Computed values

| Compound | Case | Functional | Remark | C_Q(⁶⁷Zn) [MHz] | Electric field gradient asymmetry parameter |
|---|---|---|---|---|---|
| amorphous InGaZnO4 | Zn atom (bonded to 4 O; to 5 O without the defect; 2.80 Å from the defect) at an O vacancy holding one H (charge +1; as H on metal; the missing O was bonded to 1 In, 1 Ga and 2 Zn; nearest metals Ga at 1.9 Å, In at 2.3 Å, Zn at 2.6 Å, Zn at 3.1 Å and In at 3.6 Å) | r2SCAN | such values missed their lab check; a learned potential made the glass; includes a lasting rearrangement of the glass | 29.4 | 0.83 |